Simulation summary

At the r²SCAN+rVV10 level, the band of the Hf-O stretch of OH bonded to Hf and two La (mixed with the skeletal bend at La bonded to eight O; bend of OH bonded to three La; one mode per cell) at the reacting site before the step O-H* + O-HfCl3* → (O)2HfCl2* + HCl (earlier: HfCl4 binds at O-H and loses Cl as HCl) on hydroxylated hexagonal La$_2$O$_3$(0001) with 10.0 × 10¹⁴ OH per cm² (cell area 1.2 nm²) (remark: not checked against measurements; one of several forms of this termination) shows an infrared intensity (per cell, field normal to the surface) of 2.4 km/mol. According to GGA-PBEsol, the band of the bend of OH bonded to Si (mixed with the rock of CH3 bonded to Si; 2 modes per cell) on α-cristobalite SiO$_2$(101) surface with 2.4 trimethylsiloxy and 2.4 OH groups per nm² (cell area 1.6 nm²) (remark: not checked against measurements; one of several forms of this termination; less sure, as it couples to atoms that were held) has an infrared intensity (per cell, field normal to the surface) of 25 km/mol. At the GGA-PBEsol level, the band of the up-and-down vibration of H bonded to three Mo (mixed with the in-plane vibration of H bonded to three Mo; one mode per cell) at the reacting site after the step NH2* → NH* + H* (earlier: NH2 is adsorbed alone) on clean Mo(110) (cell area 1.1 nm²) (remark: not checked against measurements; the product may have lower forms) shows an infrared intensity (per cell, field normal to the surface) of 0.7 km/mol. At the rev-vdW-DF2 level, the band of the symmetric Ti-O stretch of O bonded to three Ru and Ti (mixed with the Ru-O stretch of O bonded to three Ru and Ti; one mode per cell) at the reacting site after the step TiCl4 → TiCl3* + Cl* on Ru(0001) with a (2×2) O adlayer at quarter-monolayer coverage in hcp hollows (cell area 1.0 nm²) (remark: not checked against measurements; the product may have lower forms) shows an infrared intensity (per cell, field normal to the surface) of 59 km/mol. At the GGA-PBEsol level, the band of the Si-H stretch of SiH2 bonded to two O (the lower in wavenumber of 2 such; one mode per cell) at the reacting site after the step O-H* + O-SiH2(NEt2)* → (O)2SiH2* + HNEt2 (earlier: SiH2(NEt2)2 binds at O-H and loses NEt2 as HNEt2) on amorphous InGaZnO4 with 6.9 OH per nm² (1.2 nm² cell) (remark: not checked against measurements; one small patch, and a learned potential made the glass; the product may have lower forms; rough, from few k-points) shows an infrared intensity (per cell, summed over both in-plane directions) of 360 km/mol. At the GGA-PBEsol level, the band of the Si-O stretch of OH bonded to Si (mixed with the bend of OH bonded to Si; motion of the slab's own bonds; 5 modes per cell) at the reacting site after the step O-H* + HfCl4 → O-HfCl3* + HCl on Si(111), with one OH on each top Si atom (1.2 nm² cell) (remark: not checked against measurements; an idealized termination; the product may have lower forms; rough, from few k-points) shows an infrared intensity (per cell, summed over both in-plane directions) of 190 km/mol. According to r²SCAN+rVV10, the band of the Al-N stretch of NH2 bonded to Al (mixed with the motion of the slab's own bonds; rock of NH2 bonded to Al; 4 modes per cell) at the reacting site before the step N-H* + Hf(NMe2)4 → N-Hf(NMe2)3* + HNMe2 on AlN(10-10), with one NH2 on each top Al and one H on each top N (0.9 nm² cell) (remark: not checked against measurements) has an infrared intensity (per cell, field normal to the surface) of 46 km/mol. At the rev-vdW-DF2 level, the band of the Hf-Cl stretch of Cl bonded to Hf (mixed with the antisymmetric Zr-O stretch of O bonded to Hf and two Zr; one mode per cell) at the reacting site after the step O-H* + HfCl4 → O-HfCl3* + HCl on ZrO$_2$(-111) (monoclinic, hydroxylated, 4.5 bridging OH/nm²) (cell area 1.3 nm²) (remark: not checked against measurements; the product may have lower forms; less sure, as it couples to atoms that were held) shows an infrared intensity (per cell, field normal to the surface) of 9.9 km/mol. According to r²SCAN+rVV10, the band of the antisymmetric Ti-O stretch of OH bonded to three Ti (2 modes per cell) at the reacting site before the step O-H* + SiMe3(NMe2) → O-SiMe3* + HNMe2 on TiN(111), with a full layer of O in the places of the next N, and H on one O in three (0.9 nm² cell) (remark: not checked against measurements; an idealized termination; less sure, as it couples to atoms that were held) has an infrared intensity (per cell, field normal to the surface) of 0.0 km/mol. At the r²SCAN+rVV10 level, the band of the rock of NH2 bonded to Si (mixed with the motion of the slab's own bonds; one mode per cell) at the reacting site before the step N-Hf(NH2)(NMe2)2* + NH3 → N-Hf(NH2)2(NMe2)* + HNMe2 (earlier: Hf(NMe2)4 binds at N-H and loses NMe2 as HNMe2, then NH3 replaces the grafted group's NMe2 with NH2, releasing HNMe2) on β-Si$_3$N$_4$(0001) with 6.0 NH$_2$/nm² and 6.0 NH/nm² (cell area 1.5 nm²) (remark: not checked against measurements) shows an infrared intensity (per cell, field normal to the surface) of 0.6 km/mol. At the r²SCAN+rVV10 level, the band of the torsion of OH bonded to Hf (one mode per cell) at the reacting site before the step O-H* + HfCl4 → O-HfCl3* + HCl on a-HfO$_2$ surface at a coverage of 6.7 OH/nm² (cell area 1.2 nm²) (remark: not checked against measurements; one small patch, and a learned potential made the glass) shows an infrared intensity (per cell, field normal to the surface) of 29 km/mol. At the rev-vdW-DF2 level, the band of the antisymmetric deformation of CH3 bonded to two Rh (the lower in wavenumber of 2 such; one mode per cell) at the reacting site before the step Me* + H* → CH4 (earlier: CH4 dissociates at a bond to H) on bare Rh(111) (1.0 nm² cell) (remark: not checked against measurements) shows an infrared intensity (per cell, field normal to the surface) of 0.0 km/mol. At the rev-vdW-DF2 level, the band of the Si-H stretch of SiH bonded to three Si (one mode per cell) at the reacting site before the step Cl* + H* → HCl(g) (at the two atoms of one dimer (Si-Cl and Si-H)) on otherwise clean Si0.75Ge0.25(001)-2×1 (cell area 2.4 nm²) (remark: not checked against measurements) shows an infrared intensity (per cell, field normal to the surface) of 12 km/mol. According to rev-vdW-DF2, the band of the antisymmetric deformation of CH3 bonded to Al (2 modes per cell) at the reacting site before the step Cl* + AlMe2* → AlMe2Cl (earlier: AlMe2Cl monomer dissociates at its bond to Cl) on bare Ir(111) (1.0 nm² cell) (remark: not checked against measurements) has an infrared intensity (per cell, field normal to the surface) of 0.1 km/mol. According to r²SCAN+rVV10, the band of the Si-H stretch of SiH2 bonded to C and Si (2 modes per cell) at the reacting site after the step SiH3CH3(g) → SiH2CH3* + H* (at the two atoms of one dimer (bare Si and bare Si)) on clean Si$_{0.25}$Ge$_{0.75}$(001) with the 2×1 reconstruction (cell area 2.5 nm²) (remark: not checked against measurements; the product may have lower forms) has an infrared intensity (per cell, field normal to the surface) of 24 km/mol. According to GGA-PBEsol, the band of the Si-H stretch of SiH2 bonded to C and Si (2 modes per cell) at the reacting site after the step SiH3CH3(g) → SiH2CH3* + H* (at the two atoms of one dimer (bare Si and bare Si)) on clean Si0.5Ge0.5(001)-2×1 (2.5 nm² cell) (remark: not checked against measurements; the product may have lower forms; rough, from few k-points) has an infrared intensity (per cell, summed over both in-plane directions) of 220 km/mol.